{"formula": "Pd2GeO6", "sg": "Pnnm", "xc": "r²SCAN", "hole effective mass along the b axis [m₀]": 2.1, "hole mass parallel to the c-axis [m₀]": 3.0, "a-axis hole mass m_h,a [m₀]": 3.4}
{"formula": "BaBeCl4", "sg": "P21/m", "xc": "r²SCAN+rVV10", "hole effective mass along a direction 5° from [10−1] [m₀]": 2.7, "hole effective mass along a direction 4° from [101] [m₀]": 3.4, "hole effective mass along the b axis [m₀]": 7.2}
{"formula": "germanium ditelluride (GeTe2)", "sg": "Fdd2, orthorhombic", "xc": "r²SCAN+rVV10", "hole mass parallel to the c-axis [m₀]": 2.4, "a-axis hole mass m_h,a [m₀]": 2.6, "hole effective mass along the b axis [m₀]": 3.1}
{"formula": "Tl2Cr2O7", "sg": "P-1", "xc": "r²SCAN", "hole effective mass along a direction 12° from [101] [m₀]": 1.2, "hole effective mass along a direction 2° from [011] [m₀]": 3.2, "hole effective mass along a direction 16° from [11−1] [m₀]": 7.5}
{"formula": "NaCuNpSe3", "sg": "Cmcm", "xc": "r²SCAN", "a-axis hole mass m_h,a [m₀]": 0.98, "hole mass parallel to the c-axis [m₀]": 1.1}
{"formula": "MnBr2Cl2", "sg": "C2/c, monoclinic", "xc": "r²SCAN+U+rVV10", "effective mass of holes in the [101] direction [m₀]": 0.040, "hole effective mass along the b axis [m₀]": 9.8, "effective hole mass along a direction tilted 23° from the c axis [m₀]": 27}
{"formula": "CsScP2Se3S4", "sg": "C2, monoclinic", "xc": "r²SCAN+rVV10", "hole effective mass along a direction 5° from [101] [m₀]": 1.0, "hole effective mass along a direction 20° from [10−1] [m₀]": 2.5, "hole effective mass along the b axis [m₀]": 5.5}
{"formula": "GeSbCl", "sg": "P2/m, monoclinic", "xc": "r²SCAN+rVV10", "hole effective mass along the b axis [m₀]": 0.15, "hole band mass in a direction inclined at 6° to [100] [m₀]": 0.56, "hole effective mass m_h* at 6° from the (001) normal [m₀]": 1.6}
{"formula": "Y2TeS2", "sg": "P-3m1, trigonal", "xc": "r²SCAN+rVV10", "hole effective mass in the ab plane [m₀]": 0.56, "hole mass parallel to the c-axis [m₀]": 0.40}
{"formula": "PbCdF6", "sg": "P-31c", "xc": "r²SCAN", "hole effective mass in the ab plane [m₀]": 3.8, "hole mass parallel to the c-axis [m₀]": 2.3}
{"formula": "SbPoCl", "sg": "P3m1", "xc": "r²SCAN+rVV10", "hole effective mass in the ab plane [m₀]": 0.36, "hole mass parallel to the c-axis [m₀]": 0.24}
{"formula": "RbScIn2Cl6", "sg": "R-3, rhombohedral", "xc": "r²SCAN+rVV10", "hole effective mass in the ab plane [m₀]": 3.4, "hole mass parallel to the c-axis [m₀]": 4.5}